DFT results

Crystal  Case  Theory  Remark  Al-Cl distance at the transition state (a bond that the reaction forms) [Å]  O-H distance at the transition state (a bond that the reaction forms) [Å]  N-H distance at the transition state (a bond that the reaction forms) [Å]  Scissile Cl–H bond length in the transition structure [Å]  Scissile O–H bond length in the transition structure [Å]  Scissile N–Al bond length in the transition structure [Å]
(NH2 + H)/AlN(10-10) (1 NH2 per top Al site, 1 H per top N site)  etch step *Al + *NH2 + HCl(g) + H2O(g) → *Al-Cl + H2O(g) + NH3(g) (HCl turning NH2 into NH3, with H2O as the proton's relay), supercell cross-section 0.93 nm²  r2SCAN+rVV10  the saddle covers only a later part of the step  2.40  0.97  1.01  2.55  4.64  2.43